## Ba3La4Se9 (R3)
DFT (r2SCAN) results
lowest optical phonon at the zone centre (negative if imaginary): 46.68 cm⁻¹
mean electronic relative permittivity: 5.306
long-wavelength refractive index (mean over directions): 2.304
birefringence (extraordinary less ordinary index): 0.084

## lanthanum copper oxysulfide (LaCuOS) (P4/nmm, #129)
evGW@r²SCAN results
theoretical smallest direct gap: 3.412 eV
observed: band gap = 3.1 eV (ZrCuSiAs type, direct)

## In₅AlN₃P₃ (P3m1, #156)
HSE12s results
bulk modulus: 101 GPa

## GaNbO4 (I-4), +2% uniaxial strain along [110], other dimensions held
GW (G0W0 from HSE06) results
theoretical band gap: 7.52 eV